DFT results

r²SCAN gives the recoil ejection of O from the surface of rearranged form of amorphous SiO2 with OH (O recoil perpendicular to and away from the surface, site 1.59 Å below the outermost atom, 2 O–Si surface bonds, cell area 1.45 nm², 0 K) (remark: a learned potential made the glass) a mean length of its O-Si bonds to the surface (before the kick) of 1.63 Å, a Bader charge of the kicked O (before the kick) of -1.61 e and a mean Bader charge of the Si bonded to it (before the kick) of 3.23 e.